First-principles data

We ran DFT-r2SCAN on L10 PdZn and found that its ρ is 10.25 g/cm^3, its decomposition energy (negative if stable) is -69 meV/atom, its energy of cohesion is 3.38 eV atom⁻¹ and its DOS(E_F) is 0.20 per eV per atom.
We ran DFT-r2SCAN on LaRuGe in P4/nmm, No. 129 and found that its ρ is 7.79 g/cm^3, its decomposition energy (negative if stable) is -23 meV/atom, its energy of cohesion is 5.45 eV atom⁻¹ and its DOS(E_F) is 0.81 per eV per atom.
We ran DFT-r2SCAN on LaIr3B2 in P6/mmm, No. 191 and found that its ρ is 14.70 g/cm^3, its decomposition energy (negative if stable) is 41 meV/atom, its energy of cohesion is 6.97 eV atom⁻¹ and its DOS(E_F) is 0.33 per eV per atom.
We ran DFT-r2SCAN on Pd6SiSb2 in P-62m, No. 189 and found that its ρ is 10.21 g/cm^3, its decomposition energy (negative if stable) is -4 meV/atom, its energy of cohesion is 4.35 eV atom⁻¹ and its DOS(E_F) is 0.44 per eV per atom.